Q: What does r2SCAN+D3(BJ) give for Hf2ZrS2Se4 (Cm) (at 8 GPa)?
A: The cell volume per atom is 21.0 Å^3/atom.

Task: estimate the PBE result for tetragonal NaAuB2Te4 (I422).
Answer: density of states within about 0.2 eV of the Fermi energy 0.236 states/eV per atom

Q: What does PBE give for hexagonal YMn3CoB (P6/mmm)?
A: The cell volume per atom is 13.2 Å^3/atom.

Q: What does PBEsol+SOC give for a two-dimensional structure of tungsten ditelluride?
A: The valence band maximum below the vacuum level is 4.48 eV.

Q: What does r2SCAN give for trigonal Mg4Ta2Se9 (P-3c1)?
A: The hole conductivity effective mass (directional harmonic mean) is 0.458 m0.

Task: estimate the HSEsol result for InAlZnO4 (R3m).
Answer: calculated minimum direct band gap 3.546 eV

Task: estimate the PET-OMat-S (machine-learned potential) result for GaIn6P7 (R3m).
Answer: cell volume per atom 25.7 Å^3/atom

Q: What does PBEsol give for orthorhombic Pb2ZrSnO6 (Amm2) (ε_biax = -3% in the (100) plane)?
A: The calculated minimum direct band gap is 2.778 eV.